Simulation summary

adsorbate-free TiN(100) paired with non-crystalline SiO₂ bearing 4.1 OH per square nanometre, initial uptake of (benzene)(1,3-cyclohexadiene)ruthenium after the inhibitor butanethiol (100 Pa; a full layer wherever it stays), precursor pressure at the surface 10 Pa
functional: transition-state theory on optB88-vdW//r2SCAN+rVV10 (no better than guessing on published processes)
remark: r2SCAN+rVV10 missed its lab check on sticking probabilities; first steps on ideal surfaces, not a film's selectivity; one patch of a glass that a learned potential made; the limits are for a further step that takes 1 s or no time; the slab has a lower form; this approach missed its lab check on selectivity; uptake on SiO2 may be too low; uptake on TiN(100) may be too low
lower limit of log10 of the uptake rate on TiN(100) over that on SiO₂ at 150 °C: -66.5
lower limit of log10 of the uptake rate on TiN(100) over that on SiO₂ at 250 °C: -54.1
lower limit of log10 of the uptake rate on TiN(100) over that on SiO₂ at 350 °C: -45.4
upper bound on log10(r_TiN(100)/r_SiO₂) at 150 °C: -65.4
upper bound on log10(r_TiN(100)/r_SiO₂) at 250 °C: -50.2
upper bound on log10(r_TiN(100)/r_SiO₂) at 350 °C: -39.9